Crystal, Symmetry, Theory, Calculated bandgap [eV]
Y₆ZnGeN₈, "P4̄2m, no. 111", evGW0@PBEsol, 1.2